Calculated properties

## InGaSeTe [P3m1]
r2SCAN+D3(BJ) results
lattice constant a: 4.043 Å
lattice parameter c: 25.40 Å

## Ga$_{2}$TeS, Ga-site Cd (next to 1 Ga and 3 Te) in a sheet, 1 in every 18 substituted
r²SCAN results
lattice constant a: 3.825 Å
distance between the outermost atomic planes: 5.117 Å
mean dopant-site bond length (CN = 4): 2.738 Å
areal strain based on area per atom: -1.503 %